| compound | symmetry | system | theory | remark | result |
|---|---|---|---|---|---|
| LaAuSb₂ | No. 129 | (100) face, 6.6 Å film | PBEsol | doubtful | average DOS within approximately ±0.2 eV of the Fermi level 0.519 states/eV per atom |
| ordered Sn₀.₁₂₅Ge₀.₈₇₅ | No. 160 | Sb-for-Ge substitution (site 6 of 7), 1 in 28 | LDA | doubtful: it includes the strain energy of another functional's geometry | substitution energy E_sub 0.74 eV |